Crystal & Case & Theory & Remark & Result \\
\hline
isolated neutral Li–S atom pair & most stable electronic state found, E = 0 for the dissociated atoms & scalar-relativistic r²SCAN & not checked against measurements & interaction energy (0.05 Å apart) 9862.6 eV; interaction energy (0.07 Å apart) 6307.6 eV; interaction energy (0.1 Å apart) 3763.9 eV; interaction energy (0.125 Å apart) 2651.5 eV; interaction energy (0.15 Å apart) 1962.5 eV; interaction energy (0.2 Å apart) 1198.0 eV \\
isolated neutral Li–Sc atom pair & most stable electronic state found, E = 0 for the dissociated atoms & scalar-relativistic ωB97M-V & not checked against measurements & interaction energy (1.3 Å apart) 6.286 eV; interaction energy (1.4 Å apart) 4.417 eV; interaction energy (1.5 Å apart) 3.202 eV; interaction energy (1.6 Å apart) 2.370 eV; interaction energy (1.8 Å apart) 1.293 eV; interaction energy (2 Å apart) 0.621 eV \\
isolated neutral Be–O atom pair & most stable electronic state found, E = 0 for the dissociated atoms & scalar-relativistic LDA & not checked against measurements & interaction energy (0.6 Å apart) 59.90 eV; interaction energy (0.7 Å apart) 32.88 eV; interaction energy (0.8 Å apart) 15.33 eV; interaction energy (0.9 Å apart) 4.824 eV; interaction energy (1 Å apart) -1.132 eV; interaction energy (1.1 Å apart) -4.302 eV \\
isolated neutral O–F atom pair & most stable electronic state found, E = 0 for the dissociated atoms & scalar-relativistic CCSD(T) & not checked against measurements & interaction energy (0.8 Å apart) 23.35 eV; interaction energy (0.9 Å apart) 10.19 eV; interaction energy (1 Å apart) 3.405 eV; interaction energy (1.1 Å apart) 0.028 eV; interaction energy (1.2 Å apart) -1.517 eV \\
an isolated pair of neutral He and Ta atoms & lowest electronic state found, relative to the separate atoms & scalar-relativistic Hartree-Fock & not checked against measurements & interaction energy (0.35 Å apart) 663.7 eV; interaction energy (0.4 Å apart) 469.9 eV; interaction energy (0.45 Å apart) 339.9 eV; interaction energy (0.5 Å apart) 250.1 eV \\
an isolated pair of neutral S and Tc atoms & lowest electronic state found, relative to the separate atoms & scalar-relativistic LDA & not checked against measurements & interaction energy (0.25 Å apart) 7483.6 eV; interaction energy (0.3 Å apart) 4919.9 eV; interaction energy (0.35 Å apart) 3424.5 eV; interaction energy (0.4 Å apart) 2420.8 eV; interaction energy (0.45 Å apart) 1722.6 eV; interaction energy (0.5 Å apart) 1258.5 eV \\
isolated neutral C–Kr atom pair & most stable electronic state found, E = 0 for the dissociated atoms & scalar-relativistic MP2 & not checked against measurements & interaction energy (0.125 Å apart) 10187.4 eV; interaction energy (0.15 Å apart) 7341.4 eV; interaction energy (0.2 Å apart) 4224.0 eV; interaction energy (0.25 Å apart) 2712.0 eV; interaction energy (0.3 Å apart) 1861.3 eV; interaction energy (0.35 Å apart) 1289.5 eV \\
isolated neutral Ni–Rb atom pair & most stable electronic state found, E = 0 for the dissociated atoms & scalar-relativistic CCSD(T) & not checked against measurements & interaction energy (1.4 Å apart) 15.33 eV; interaction energy (1.5 Å apart) 9.234 eV; interaction energy (1.6 Å apart) 5.589 eV; interaction energy (2.2 Å apart) -0.109 eV; interaction energy (2.4 Å apart) -0.728 eV \\
isolated neutral As–Cs atom pair & most stable electronic state found, E = 0 for the dissociated atoms & scalar-relativistic ωB97M-V & not checked against measurements & interaction energy (1.3 Å apart) 68.64 eV; interaction energy (1.4 Å apart) 46.98 eV; interaction energy (1.5 Å apart) 31.94 eV; interaction energy (1.6 Å apart) 21.56 eV; interaction energy (1.8 Å apart) 9.544 eV; interaction energy (2 Å apart) 3.979 eV \\
isolated neutral Ga–Ga diatomic system & most stable electronic state found, E = 0 for the dissociated atoms & scalar-relativistic PBE0 & not checked against measurements & interaction energy (0.6 Å apart) 835.3 eV; interaction energy (0.7 Å apart) 483.6 eV; interaction energy (0.8 Å apart) 291.7 eV; interaction energy (0.9 Å apart) 172.2 eV; interaction energy (1 Å apart) 102.7 eV; interaction energy (1.1 Å apart) 63.06 eV \\
isolated neutral O–La atom pair & most stable electronic state found, E = 0 for the dissociated atoms & scalar-relativistic CCSD(T) & not checked against measurements & interaction energy (0.2 Å apart) 8131.3 eV; interaction energy (0.25 Å apart) 4996.3 eV; interaction energy (0.4 Å apart) 1634.0 eV; interaction energy (0.5 Å apart) 865.0 eV; interaction energy (0.6 Å apart) 494.4 eV; interaction energy (0.7 Å apart) 301.7 eV \\
isolated neutral Br–Bi atom pair & most stable electronic state found, E = 0 for the dissociated atoms & scalar-relativistic Hartree-Fock & not checked against measurements & interaction energy (0.8 Å apart) 678.4 eV; interaction energy (0.9 Å apart) 421.4 eV; interaction energy (1 Å apart) 267.6 eV \\